Calculated properties

Formula & Case & Method & Remark & Result \\
\hline
gaseous AlCl2(dmae) & name: dichloro(2-dimethylaminoethoxo)aluminium & G0W0@ωB97X-D3(BJ)//ωB97X-D3(BJ) & not checked against measurements & ionization energy of occupied level 20, counted from the highest, degenerate levels grouped 24.2 eV; ionization energy of occupied level 21, counted from the highest, degenerate levels grouped 24.3 eV; ionization energy of occupied level 22, counted from the highest, degenerate levels grouped 24.6 eV; ionization energy of occupied level 23, counted from the highest, degenerate levels grouped 30.0 eV; ionization energy of occupied level 24, counted from the highest, degenerate levels grouped 30.9 eV \\
silver cluster (n = 3) on a bare RuAl(110) substrate & no chemical reaction with the support & RPBE & the same calculation in r2SCAN+rVV10 missed its lab check & relative energy of the upright or heaped isomer with respect to the flat-lying isomer 0.77 eV \\
rhombohedral lanthanum aluminate & Mg-for-Al substitution ($\mathrm{Mg_{Al}}$), spin-polarized, total moment 2 μB at charge state +1 and 1 μB at charge state 0 & HISS & - & offset ΔQ of the potential energy curve minima for charge states +1 and 0 2.96 amu^½ Å; peak atomic displacement for the +1/0 charge-state pair 0.21 Å \\
aqueous-phase rupture of the Ti–N linkage in Ti(OH)$_3$-NHTi(OH)$_3$, a molecular model of surface-oxidised titanium nitride, by H$_2$O$_2$ whose O–O bond stays unbroken & 3 added explicit waters, c(etchant) = 1 mol/L, via initial addition of the new group to the metal & LC-ωPBE-D3(BJ)/SMD//B3LYP-D4 & this method missed its lab check; includes the metal's uptake of water; the metal may hold too few waters; forms with a further bridge, which can be much lower, were left out & ΔG(separated reactants → TS4) at 25 °C (H transfer with Ti–N bond breaking) -20.9 kJ mol⁻¹; Gibbs free energy change from the separated reactants to the product complex at 25 °C -109.6 kJ mol⁻¹ \\
zinc-blende Si$_{0.5}$Ge$_{0.5}$ & B–vacancy complex ($\mathrm{B_{Si}}$–$\mathrm{v_{Si}}$), ordered compound, not a random alloy, M$_{tot}$(q = -2) = 1 μB, M$_{tot}$(q = -3) = 0 μB & r2SCAN & the spin is unsure; the same atoms are lower as another defect; the pair isn't bound at some charges; one charge would lose its carrier to a band; other motions may carry the capture; such barriers missed their lab check, and real ones can be far lower & Marcus-theory energy barrier to hole capture, initial charge -3 1.22 eV \\
amorphous In-Zn oxide (In:Zn = 1:5) & Zn atom (neighbours O at 1.93, 1.94 and 2.02 Å; H at 1.71 Å; nearest metal Zn at 2.73 Å; 1.71 Å from the defect) at an O vacancy holding one H (charge +1; as H on metal; the missing O was bonded to 4 Zn; nearest metals Zn at 1.9 Å, Zn at 2.0 Å, Zn at 2.1 Å, Zn at 2.1 Å and Zn at 3.5 Å) & r2SCAN & such values missed their lab check; a learned potential made the glass & ⁶⁷Zn quadrupole coupling constant (C_Q) -15.9 MHz; quadrupolar asymmetry parameter η$_Q$ 0.20 \\
amorphous ternary oxide containing indium and gallium in a mole ratio of 1 to 1 & O atom (bonded to 3 In and 1 Ga; 3.02 Å from the defect) at an O vacancy holding one H (charge -1; as H on metal; the missing O was bonded to 1 In and 3 Ga; nearest metals In at 1.5 Å, Ga at 1.7 Å, Ga at 2.1 Å, Ga at 2.7 Å and Ga at 3.0 Å) & HSE06 on r2SCAN geometries & such values missed their lab check; a learned potential made the glass; metals trap two of the electrons, and in HSE06 such forms are almost never as stable as charge +1; includes a lasting rearrangement of the glass & C_Q (e²qQ/h) of ¹⁷O 4.64 MHz \\
the intermediate in the aqueous cleavage of the Si-Si bond of SiH-Si under the dimer of a nine-atom cage cut from Si(100) and capped with H (a cluster model of silicon) by HF2⁻ & 3 further explicit waters, etchant at 1 mol/L, associative path; at this point: adduct & ωB97M-V/SMD//B3LYP-D4 & - & Si-Si Wiberg bond order (bond to the leaving group) 0.81; IAO-derived charge of the silicon center 0.36 e; IAO atomic charge on the departing Si atom 0.06 e; bond order (Wiberg) of the new Si–F linkage 0.25 \\
SiMe3Cl adsorbed on α-cristobalite SiO2(101) with 4.9 OCH3 per nm² & associative (non-dissociative) adsorption at 0.61 nm⁻² & rev-vdW-DF2//r2SCAN+rVV10 & not checked against measurements; distant slab atoms move, so it may depend on the cell's size & adsorption energy E$_{ads}$ (negative = exothermic) -0.33 eV \\
clean Ta(110) & surface Ta atom (bonded to H and 10 Ta, and to 2 B of the adsorbate; level with the adsorbate-free surface's top heavy atom; one of 2 alike) beside reacted B2H6 (split into 2 × BH2 (on Ta) and 2 × H (on Ta)), at a coverage of 0.81/nm² & r2SCAN on r2SCAN+rVV10 geometries & other products may be lower & ground-state Bader charge of Ta 0.44 e; Q$_{Bader}$ of Ta (final state, incl. core-hole charge) -0.31 e \\
the reaction Al(N(CH3)2)(EtCp)* → Al(N(CH3)2)* + (EtCp)* on Al-terminated Ni2Al3(10-11) & - & r2SCAN+rVV10//rev-vdW-DF2 & the same calculation in rev-vdW-DF2 missed its lab check & activation energy (E$_a$) relative to the adsorbed reactant state 0.46 eV \\
reaction AlI3* → AlI2* + I* on Al-terminated θ-CuAl2(001) precovered with 2.2 Me-amd per nm² & 1.83 nm² cell, Me-amd: N,N'-dimethylacetamidinate & rev-vdW-DF2 & this method missed its lab check on clean surfaces' barriers; the layer has a lower arrangement that the search missed; the layer rearranges into a higher form than its reference, and a lower one may exist; the clean surface's value is doubtful; the clean surface's cell may differ in width & change in apparent activation energy relative to the clean surface, both measured from the gas phase -0.06 eV \\
Al(CH3)3 adsorbed on Rh(211) precovered with 5.6 Al per nm² & 1.07 nm² cell & rev-vdW-DF2 & this method missed its lab check on clean surfaces; a pose with a barely broken bond is lower; an adsorbed state may be short-lived; it may split as it lands & E$_{ads}$ (negative if bound) -1.46 eV; coverage-induced change in adsorption energy from the clean surface (positive if weaker) 0.88 eV \\
solid Al2(C4H11OSi)2(CH2SiMe3)4 (C4H11OSi has SMILES C[Si](C)(C)C[O-], CH2SiMe3 has SMILES C[Si](C)(C)[CH2-]) & molecular solid, P-1, 2 f.u. per primitive cell, assumed isostructural with the gallium analogue & r2SCAN+rVV10//rev-vdW-DF2 & the same calculation in rev-vdW-DF2 missed its lab check on differences between like compounds; melting and decomposition are ignored & vapour pressure at 25 °C expressed as log₁₀(p/Pa) -7.4; vapour pressure at 150 °C expressed as log₁₀(p/Pa) 0.8; vapour pressure at 200 °C expressed as log₁₀(p/Pa) 2.8; vapour pressure at 250 °C expressed as log₁₀(p/Pa) 4.5; sublimation temperature at 1 Torr vapor pressure 455 K \\
non-polar orthorhombic (Pbcn) HfO2 with Be on 3.12% of the cation sites and compensating vacancies on 1.56% of the O sites & clamped to the polar phase's (111) plane at +2% biaxial strain, in its own lowest orientation, one quasi-random Hf31BeO63 cell & PBEsol & not checked against measurements & shortest cell edge in the pseudocubic setting 5.001 Å; intermediate axis length of the pseudocubic unit cell 5.165 Å; longest pseudocubic lattice constant 5.530 Å \\
bare TiN (100) substrate & N atom (in C2H6N; bonded to 2 C, and to Ti of the surface) of the adsorbed product of the step Zr(NMe2)4 → Zr(NMe2)3* + NMe2*, at a coverage of 0.86/nm² & RPBE ΔSCF on r2SCAN+rVV10 geometries & its lab check passed, but had no case like this; the program warned about the relaxation's electronic state; the product may have lower forms; the hole is probably overscreened in this small cell & N 1s core-level binding energy relative to E$_F$ (calibrated against one experimental peak) 397.94 eV; N 1s chemical shift referenced to the substrate's own N 1s line 0.72 eV \\